* amorphous InGaZnO4 of low density (5.24 g/cm³), nearest metal to an H on metal at interstitial H (charge -1): LAK on r2SCAN geometries (remark: such values missed their lab check; a learned potential made the glass; some sites aren't minima in HSE06; some sites include a lasting rearrangement of the glass; most sites probably have a lower form) average magnitude of C_Q(⁶⁷Zn) over 12 such Zn sites 21.4 MHz, lower end of the range of ⁶⁷Zn C_Q magnitudes across 12 sites occupied by zinc 8.6 MHz, ⁶⁷Zn C_Q magnitude (max of 12 Zn sites) 38.7 MHz, 1σ scatter of absolute ⁶⁷Zn C_Q values over 12 sites occupied by Zn 9.2 MHz
* a-InGaZnO (In:Ga:Zn = 1:1:4), metal with a share of the trapped electrons at interstitial H (charge -1; with two electrons trapped on metals): LAK on r2SCAN geometries (remark: such values missed their lab check; a learned potential made the glass; most sites may ionize in a larger cell; some sites include a lasting rearrangement of the glass; most sites are probably less stable than at charge +1) average magnitude of C_Q(⁶⁷Zn) over 9 such Zn sites 19.4 MHz, lower end of the range of ⁶⁷Zn C_Q magnitudes across 9 sites occupied by zinc 11.5 MHz, ⁶⁷Zn C_Q magnitude (max of 9 Zn sites) 31.2 MHz, 1σ scatter of absolute ⁶⁷Zn C_Q values over 9 sites occupied by Zn 6.9 MHz
* a-InGaZnO (In:Ga:Zn = 1:1:2), nearest metal to an H on metal at an O vacancy holding one H (charge -1; with two electrons trapped on metals): DFT-r2SCAN (remark: such values missed their lab check; a learned potential made the glass; most sites may ionize in a larger cell; most sites include a lasting rearrangement of the glass; most sites are probably less stable than at charge +1) average magnitude of C_Q(⁶⁷Zn) over 7 such Zn sites 22.7 MHz, lower end of the range of ⁶⁷Zn C_Q magnitudes across 7 sites occupied by zinc 15.5 MHz, ⁶⁷Zn C_Q magnitude (max of 7 Zn sites) 37.3 MHz, 1σ scatter of absolute ⁶⁷Zn C_Q values over 7 sites occupied by Zn 7.4 MHz